First-principles data

* InAs₁₋ₓSbₓ (x = 0.5)–InSb heterointerface grown on InAs₀.₅Sb₀.₅(001): HSE06 with spin–orbit coupling calculated energy gap of InSb 0.117 eV